DFT results

NpPd2Si2 in I4/mmm, Zn substituting for Si, 1 in 10; DFT (PBEsol) (remark: not the ground state); energy of substitution 1.28 eV
ScTi2Co3 in P4/mmm, no. 123, Co-site Ir (Ir_Co) (13-fold site), 1-in-12 replacement; MACE-MPA-0 (machine-learned potential); energy of substitution -1.19 eV
MgGdAg in P31m, no. 157, Gd-site Hf (Hf_Gd), 1-in-9 replacement; PET-OMat-S (machine-learned potential) (remark: not the ground state); energy of substitution 1.38 eV
AuAg2SiSe4 in I-42m, Sb substituting for Si, 1 in 4; HSE06 hybrid DFT; energy of substitution 0.79 eV
CsKSiH6 in F-43m, no. 216, Si-site Sb (Sb_Si), 1-in-8 replacement; r2SCAN+D3(BJ)-ATM; energy of substitution 3.37 eV
4Hc-tantalum diselenide, Se-site I (I_Se) (site 2 of 4), 1-in-24 replacement; HSE06+D3(BJ) (remark: doubtful: it includes the strain energy of another functional's geometry); energy of substitution -0.06 eV
Cd7ZnTe8 in P3m1, no. 156, Te-site Cl (Cl_Te) (site 3 of 8), 1-in-24 replacement; GAM (remark: doubtful: it includes the strain energy of another functional's geometry); energy of substitution -0.19 eV
lutetium scandate in P63/mmc, no. 194, Sc-site Y (Y_Sc), 1-in-6 replacement; vdW-DF-C09 (remark: doubtful: it includes the strain energy of another functional's geometry); energy of substitution 0.54 eV
Mg2CuGa8 in Cmmm, no. 65, Ga-site In (In_Ga) (site 1 of 3), 1-in-24 replacement; r2SCAN meta-GGA; energy of substitution 0.10 eV
Pd2InSb in P-6m2, Bi substituting for Sb, 1 in 8; rMS-RPBEl; energy of substitution 0.44 eV
Sr3Al2As4 in C2/c, Ga substituting for Al, 1 in 8; HSE06 hybrid DFT (remark: doubtful: it includes the strain energy of another functional's geometry); energy of substitution 0.50 eV
SRO in I4/mcm, no. 140, Sr-site Hf (Hf_Sr), 1-in-8 replacement; r2SCAN meta-GGA (remark: doubtful); energy of substitution -0.22 eV
K4Ta3NbO12 in R-3m, no. 166, K-site Ca (Ca_K) (site 1 of 2), 1-in-8 replacement; r2SCAN meta-GGA; energy of substitution -1.66 eV
Ti5Ge2Si in Fmmm, no. 69, Si-site Bi (Bi_Si), 1-in-4 replacement; DFT (PBEsol); energy of substitution 1.04 eV
orthorhombic tungsten diphosphide, W-site Al (Al_W), 1-in-12 replacement; PET-OMat-S (machine-learned potential); energy of substitution 1.63 eV
Zn4S3Se in R3m, Cu substituting for Zn (site 3 of 4), 1 in 16; vdW-DF2 (remark: doubtful: it includes the strain energy of another functional's geometry); energy of substitution 1.90 eV
Nb2AsP in C2, no. 5, P-site Si (Si_P) (site 2 of 2), 1-in-9 replacement; SG4 (remark: doubtful: it includes the strain energy of another functional's geometry); energy of substitution 1.42 eV
MgScCu2 in Fm-3m, Cd substituting for Mg, 1 in 8; r2SCAN meta-GGA; energy of substitution 0.00 eV
Hf5In3 in P63/mcm, no. 193, Hf-site W (W_Hf) (8-fold site), 1-in-20 replacement; MS0 (remark: doubtful: it includes the strain energy of another functional's geometry); energy of substitution 0.91 eV
CoCu2Al4 in C2/m, no. 12, Cu-site Au (Au_Cu), 1-in-10 replacement; r2SCAN meta-GGA; energy of substitution -0.27 eV
titanium disulfide in I41/amd, no. 141, Ti-site Sc (Sc_Ti), 1-in-8 replacement; r2SCAN meta-GGA; energy of substitution -0.27 eV
In3Ga5Se5S3 in P3m1, P substituting for Se (site 5 of 5), 1 in 15; PBEsol+D3(BJ) (remark: doubtful: it includes the strain energy of another functional's geometry); energy of substitution 1.85 eV
Pt3Au2 in P-3m1, Cu substituting for Au, 1 in 14; MACE-MPA-0 (machine-learned potential); energy of substitution -0.47 eV
germanium, substitutional Zn dopant (Zn_Ge), 1-in-54 replacement; vdW-DF-cx (remark: doubtful: it includes the strain energy of another functional's geometry); energy of substitution 0.67 eV
Ta2MoN3 in P-6m2, no. 187, N-site As (As_N) (next to 6 Ta), 1-in-12 replacement; vdW-DF-C09 (remark: doubtful: it includes the strain energy of another functional's geometry); energy of substitution 6.06 eV
Co2NiGa3 in P4/mmm, Fe substituting for Co, 1 in 8; PET-OMat-S (machine-learned potential); energy of substitution 0.31 eV
NbV2 in P63/mmc, no. 194, vanadium-site Ti (Ti_V) (6-fold site), 1-in-24 replacement; SevenNet-0 (machine-learned potential); energy of substitution 0.28 eV
strontium tetraborate in Pmn21, no. 31, O-site F (F_O) (site 3 of 4), 1-in-28 replacement; SevenNet-0 (machine-learned potential); energy of substitution 0.97 eV
Cs3CdBr5 in I4/mcm, no. 140, Cd-site Al (Al_Cd), 1-in-4 replacement; PBEsol+D3(BJ) (remark: doubtful: it includes the strain energy of another functional's geometry); energy of substitution 1.01 eV
cubic double perovskite strontium aluminum niobate, Nb-site Ru (Ru_Nb), 1-in-4 replacement; MACE-MPA-0+D3(BJ) (machine-learned potential); energy of substitution 6.60 eV
MgZnS2 in P-4m2, no. 115, Mg-site In (In_Mg), 1-in-8 replacement; r2SCAN+D3(BJ)-ATM; energy of substitution 3.26 eV
Zn2SeTe in P3m1, no. 156, Te-site Cl (Cl_Te) (site 3 of 4), 1-in-12 replacement; BEEF-vdW (remark: doubtful: it includes the strain energy of another functional's geometry); energy of substitution 0.31 eV